First-principles data

Pd12CuIn3 in P4/mmm, Hg substituting for In (site 1 of 2), 1 in 6 / vdW-DF-cx (remark: doubtful: it includes the strain energy of another functional's geometry) / ΔE_sub 0.24 eV
In3N2P in P1, O substituting for N (site 3 of 4), 1 in 8 / HSE06 hybrid DFT (remark: doubtful: it includes the strain energy of another functional's geometry) / ΔE_sub -2.41 eV
BeCd2O3 in Cmc21, orthorhombic, Hg_Cd, substituted fraction x = 1/16 / PET-OMAD-S+D3(BJ) (machine-learned potential) / ΔE_sub 1.53 eV
Hf3PTe3 in P21/m, monoclinic, Se_Te (4-fold site), substituted fraction x = 1/12 / r2SCAN+D3(BJ)-ATM+SOC (remark: doubtful: it includes the strain energy of another functional's geometry) / ΔE_sub -0.78 eV
Cu2ZnGeTe4 in I-42m, tetragonal, Ag_Cu, substituted fraction x = 1/8 / rMS-RPBEl (remark: doubtful: it includes the strain energy of another functional's geometry) / ΔE_sub 0.12 eV
CuTi2Sb3 in P-4m2, Sn substituting for Sb (5-fold site), 1 in 12 / vdW-DF2 (remark: doubtful: it includes the strain energy of another functional's geometry) / ΔE_sub 0.50 eV
YCoSn in Pnma, Al substituting for Co, 1 in 8 / r2SCAN meta-GGA / ΔE_sub -0.10 eV
AlN in F-43m, Te substituting for Al, 1 in 27 / TM (remark: doubtful: it includes the strain energy of another functional's geometry) / ΔE_sub 8.62 eV
Sn3Si5C3Ge5 in Pm, monoclinic, Bi_Ge (site 1 of 5), substituted fraction x = 1/10 / PET-MAD-S 1.6 (machine-learned potential) / ΔE_sub 1.85 eV
InGaZnO4 in R3m, Na substituting for In, 1 in 7 / r2SCAN+D3(BJ)-ATM (remark: doubtful: it includes the strain energy of another functional's geometry) / ΔE_sub 4.43 eV
Ga8Te3Se4S in P1, As substituting for Se (site 3 of 4), 1 in 8 / MACE-MPA-0+D3(BJ) (machine-learned potential) / ΔE_sub 1.35 eV
V2Ru in I4/mmm, Os substituting for Ru, 1 in 9 / r2SCAN meta-GGA / ΔE_sub -0.14 eV
HfNi2Si2 in I4/mmm, Mn substituting for Ni, 1 in 10 / DFT-LDA (remark: doubtful: it includes the strain energy of another functional's geometry) / ΔE_sub 0.79 eV
Ge2As2Te5 in P-3m1, trigonal, Sb_Ge, substituted fraction x = 1/8 / LAK (remark: doubtful: it includes the strain energy of another functional's geometry) / ΔE_sub 0.35 eV
Cu2ZnSnS4 in I-42m, Ca substituting for Sn, 1 in 4 / r2SCAN+rVV10 / ΔE_sub -1.67 eV
Ti in P6/mmm, hexagonal, Bi_Ti (11-fold site), substituted fraction x = 1/36 / DFT-LDA (remark: doubtful: it includes the strain energy of another functional's geometry) / ΔE_sub 0.25 eV
CaC2-III, N_C (5-fold site), substituted fraction x = 1/16 / PET-OMat-S (machine-learned potential) / ΔE_sub -1.64 eV
YRuRh2C in Cmmm, orthorhombic, Ir_Rh, substituted fraction x = 1/12 / HSE06 hybrid DFT (remark: doubtful: it includes the strain energy of another functional's geometry) / ΔE_sub 0.21 eV
In2Ga2PAs3 in Pm, N substituting for As (site 6 of 6), 1 in 12 / PET-OMAD-S+D3(BJ) (machine-learned potential) / ΔE_sub 0.92 eV
Ca5GaGe2 in I4/mcm, tetragonal, Sb_Ge, substituted fraction x = 1/8 / optPBE-vdW (remark: doubtful: it includes the strain energy of another functional's geometry) / ΔE_sub -0.53 eV
ZrTiTa2Si8 in Pmm2, orthorhombic, Pb_Ti, substituted fraction x = 1/4 / r2SCAN meta-GGA / ΔE_sub 6.24 eV
NaAuGe in Imm2, Pd substituting for Au, 1 in 8 / HSE06 hybrid DFT / ΔE_sub -0.18 eV
mitrofanovite Pt3Te4 in R-3m, rhombohedral, In_Pt (next to 6 Te), substituted fraction x = 1/12 / TM (remark: doubtful: it includes the strain energy of another functional's geometry) / ΔE_sub 0.93 eV
SnGe in P-1, triclinic, Al_Sn (site 2 of 3), substituted fraction x = 1/12 / r2SCAN meta-GGA / ΔE_sub 0.18 eV
BaNiSnGe2 in I4mm, tetragonal, Ag_Ni, substituted fraction x = 1/5 / DFT (PBEsol) / ΔE_sub 0.25 eV
MgFeF4 in C2/c, O substituting for F (next to 1 Fe and 2 Mg), 1 in 16 / r2SCAN+rVV10 (remark: doubtful: it includes the strain energy of another functional's geometry) / ΔE_sub 1.46 eV
SrTi2Nb2O6 in Cmmm, S substituting for O (3-fold site), 1 in 18 / r2SCAN meta-GGA (remark: doubtful: it includes the strain energy of another functional's geometry) / ΔE_sub 3.37 eV
RuAl6 in Cmcm, orthorhombic, Hg_Al (site 3 of 3), substituted fraction x = 1/24 / r2SCAN meta-GGA / ΔE_sub 1.03 eV
Sr6SeTe5 in C2/m, monoclinic, Bi_Te (site 1 of 3), substituted fraction x = 1/15 / WC (remark: doubtful: it includes the strain energy of another functional's geometry) / ΔE_sub 2.76 eV
CaLaPt4 in F-43m, cubic, Pd_Pt, substituted fraction x = 1/16 / optB88-vdW (remark: doubtful: it includes the strain energy of another functional's geometry) / ΔE_sub 0.38 eV
ZnGa2O4 spinel, Ir_Zn, substituted fraction x = 1/4 / r2SCAN meta-GGA / ΔE_sub 6.09 eV
Nb3Au in P4/mmm, tetragonal, Cd_Au, substituted fraction x = 1/8 / MACE-MPA-0 (machine-learned potential) / ΔE_sub 0.75 eV